[r²SCAN] HfAuAl intermetallic in F-43m, cubic (remark: signs depend on the cell's orientation): frequency-doubling coefficient d14 = -206 pm/V
[r²SCAN] scandium gallium oxide (Sc3GaO6) in Cmc2_1, orthorhombic: rms vibrational amplitude of Sc in the a direction at 298 K = 0.064 Å, square root of the b-axis mean-square displacement of Sc at 298 K = 0.070 Å, r.m.s. amplitude of thermal vibration of Sc along the c-axis at T = 298 K = 0.063 Å, rms vibrational amplitude of Ga in the a direction at 298 K = 0.077 Å, square root of the b-axis mean-square displacement of Ga at 298 K = 0.067 Å, r.m.s. amplitude of thermal vibration of Ga along the c-axis at T = 298 K = 0.055 Å
[r²SCAN + SOC] cobalt sulfoantimonide in Pbca, orthorhombic (remark: The undoped crystal's own electrons and holes change the coefficient by 10 μV/K or more up to 10¹⁹ per cm³ at 600 K and up to 10²⁰ at 900 K, and the second set's often at heavier doping and lower temperature too. Those values, of which some even have their sign reversed, hang on the gap, and on giving electrons and holes the same relaxation time. r2SCAN usually makes a gap too narrow. HSE06 gives these bands a gap of 1.32 eV): intrinsic electrical conductivity in the a direction divided by the relaxation time at 300 K = 2.1e-05 ×10¹⁸ per Ω m s, intrinsic electrical conductivity in the a direction divided by the relaxation time at 600 K = 0.029 ×10¹⁸ per Ω m s, intrinsic electrical conductivity in the a direction divided by the relaxation time at 900 K = 0.41 ×10¹⁸ per Ω m s, intrinsic b-axis conductivity per unit relaxation time (σ_b/τ) at T = 300 K = 1.2e-05 ×10¹⁸ per Ω m s, intrinsic b-axis conductivity per unit relaxation time (σ_b/τ) at T = 600 K = 0.021 ×10¹⁸ per Ω m s, intrinsic b-axis conductivity per unit relaxation time (σ_b/τ) at T = 900 K = 0.32 ×10¹⁸ per Ω m s
[r²SCAN] silver vanadium trioxide in R-3, rhombohedral: 1D u_rms(Ag) at 298 K = 0.118 Å, 1D u_rms(V) at 298 K = 0.093 Å, 1D u_rms(O) at 298 K = 0.108 Å
[r²SCAN and HSE06] Ba7Ta3O15 in P1: ε_inf = 3.90, n = 1.97, linear birefringence = 0.059, normal-incidence reflectivity from ε_∞ = 0.107, α_el = 48.7 Å³ per formula unit, highest LO frequency of the IR-active modes = 804 1/cm
[r²SCAN] AsO3Sc in R3m, rhombohedral, evaluated at temperature T = 600 K: frequency at which the normalised accumulated lattice thermal conductivity for 100 nm crystallites reaches 50% = 75 1/cm, frequency at which the normalised accumulated lattice thermal conductivity for 100 nm crystallites reaches 90% = 151 1/cm
[r²SCAN + SOC] barium aluminum borate difluoride in P6_3/m, hexagonal, hole carriers (remark: The holes are so heavy that they may hop rather than move in bands, which the calculation assumes): maximum S²σ/τ at 300 K = 22 ×10¹⁰ W/(m K² s), maximum S²σ/τ at 600 K = 25 ×10¹⁰ W/(m K² s), maximum S²σ/τ at 900 K = 24 ×10¹⁰ W/(m K² s)
[r²SCAN+rVV10 and r²SCAN] Ba2BiAlTe5 in Cmc21: elastic stiffness constant C44 = 11.2 GPa, elastic stiffness constant C55 = 31.8 GPa, elastic stiffness constant C66 = 19.5 GPa